crystal, symmetry, system, theory, remark, result
PbNi4Ta, "F-43m, No. 216", -, r²SCAN, -, shear modulus of elasticity 62 GPa; Young's modulus E 168 GPa
Hf6La2BaN9, "C2/m, No. 12", -, r²SCAN, -, enthalpy of formation -1.76 eV per atom
Al4Zn7Cd3Se15, "P1, No. 1", -, r²SCAN, -, cell volume per atom 24.6 Å³ per atom
PtPr, "Pnma, No. 62", -, r²SCAN, 4f levels left out, computed energy band gap 0.00 eV
Ca4PBr5, C2/m, Na on Ca's site, "the study of a defect (r²SCAN+rVV10, against HSE06's band edges, with one trapped carrier's self-interaction removed)", -, "defect formation energy (DFE) with EF at the center of the band gap, under defect-favoring growth conditions 0.38 eV"
ZrSn2Se4, Pnma, -, rev-vdW-DF2, -, enthalpy of formation -0.82 eV per atom
BeBCN3, "P6_3/m, No. 176", -, HSE, -, computed Eg^dir 3.22 eV; crystallographic density Dx 1.80 g cm⁻³; energy relative to competing phases -23 meV per atom
spinel Co2LiO4, -, "(100) slab, sites: 1", "RPA, on RPBE's structures", -, RPA adsorption energy of O 2.55 eV; RPA adsorption energy of Cl -0.25 eV; RPA adsorption energy of O relative to that of Cl 2.80 eV
MgHfAs2, P-3m1, interstitial H, r²SCAN, -, binding energy of a single interstitial H atom -0.83 eV; partial atomic volume of a single added H atom 1.9 Å³
Ni7FeGe8Te8O48, P-3, element: Fe, PBEsol+U+V, -, average linear-response Hubbard U 7.85 eV; average metal–ligand intersite Hubbard V from linear response 1.08 eV; d character of the VBM (PBEsol+U+V) 2 %
SnHf3Si4O16, "P-4m2, No. 115", -, r²SCAN, -, enthalpy of formation -3.16 eV per atom
ReNb11B12, "Pm, No. 6", -, r²SCAN, -, enthalpy of formation -0.80 eV per atom
Rb2Cr4O13, P21/c, -, r²SCAN, -, shear modulus of elasticity 7 GPa; Young's modulus E 19 GPa
GaTiSc2, "P-3m1, No. 164", -, r²SCAN, -, cell volume per atom 19.7 Å³ per atom
Zr4SiN3, "P6_3/mmc, No. 194", -, r²SCAN, -, cell volume per atom 13.8 Å³ per atom
Cd3K2Te4, "P-3m1, No. 164", (02-21) slab, r²SCAN+rVV10, -, γ_surf 0.29 J m-2